Simulation summary

Within MACE-MPA-0 (machine-learned potential), Cs2 O7 Pb2 Sn2 (space group P3̄) is found to have a G_Hill of 11.52 GPa, an aggregate Young's modulus Y (VRH) of 29.93 GPa, a C11 of 60.47 GPa, a C12 of 22.94 GPa, a C13 of 11.99 GPa and a C33 of 28.43 GPa.
Li substituting for Cu in Cu (space group Fm-3m) (1 in 27) was studied in rVV10 (remark: doubtful: it includes the strain energy of another functional's geometry), where its energy of substitution equals -0.23 eV.
Within DFT-PBEsol, tetragonal tungsten disilicide (remark: doubtful) is found to have a near-Fermi-level density of states (DOS, window half-width ≈ 0.2 eV) of 0.085 states/eV per atom.
The (11-20) surface of CuInSTe (space group R3m) (8.4 Å film) was studied in DFT-PBEsol, where its specific surface energy equals 0.31 J/m².